DFT results

MnNiPdO6 (P312) / optB86b-vdW+U / harmonic average of the effective mass of holes over crystal directions 1.268 m_e / maximum site-projected spin moment 3.195 μ_B